Simulation summary

- Re$_3$Al in Pm$\bar{3}$n, cubic: GGA-PBEsol modulus of rigidity (G) 122 GPa, Young's modulus 324 GPa
- LuRu$_2$Sn in Fm$\bar{3}$m, cubic: r²SCAN modulus of rigidity (G) 76 GPa, Young's modulus 199 GPa